{"formula": "Y3C", "sg": "Immm", "case": "(010) surface, 5.0 Å film", "xc": "PBEsol", "WF [eV]": 2.81}
{"formula": "(110) cubic Cu1 Ga1 Ir1 Pd1 surface", "sg": "F-43m, no. 216", "case": "4.2 Å slab", "xc": "HSE06", "WF [eV]": 4.97}
{"formula": "(10-10) hexagonal C1 Co1 Zr1 surface", "sg": "P-62m, no. 189", "case": "5.1 Å slab", "xc": "r2SCAN+SOC", "WF [eV]": 3.32}
{"formula": "Y2SiSe", "sg": "R-3m", "case": "(11-20) surface, 6.1 Å film", "xc": "HSE06", "WF [eV]": 3.75}
{"formula": "MgTaRu2", "sg": "Fm-3m", "case": "(110) surface, 4.4 Å film", "xc": "PBEsol", "WF [eV]": 4.45}
{"formula": "(11-20) rhombohedral Hf1 N4 Nb1 Zr2 surface", "sg": "R3m, no. 160", "case": "7.9 Å slab", "xc": "HSE03", "WF [eV]": 3.17}
{"formula": "K2RuCl4Br2", "sg": "I4/mmm", "case": "(100) surface, 10.4 Å film", "xc": "vdW-DF-C09", "WF [eV]": 5.76}
{"formula": "Al2 O1 Ti6", "case": "(0001)-oriented slab, thickness ≈ 9 Å, indices referred to the ordered cell, Sn substituted for the outermost Ti", "xc": "PBEsol", "WF [eV]": 4.22}
{"formula": "(10-10) hexagonal Al3 Ge2 Mg3 Zn1 surface", "sg": "P-62m, no. 189", "case": "11.7 Å slab", "xc": "HSE06", "WF [eV]": 3.68}
{"formula": "(010) orthorhombic Nb1 Ta1 W6 surface", "sg": "Imm2, no. 44", "case": "9.0 Å slab", "xc": "r2SCAN+SOC", "WF [eV]": 4.75}
{"formula": "(100) tetragonal Ag2 Au2 La1 surface", "sg": "I4/mmm, no. 139", "case": "4.0 Å slab", "xc": "r2SCAN+SOC", "WF [eV]": 4.02}
{"formula": "(10-11) D019 WIr3 surface", "case": "16.1 Å slab", "xc": "r2SCAN", "WF [eV]": 4.88}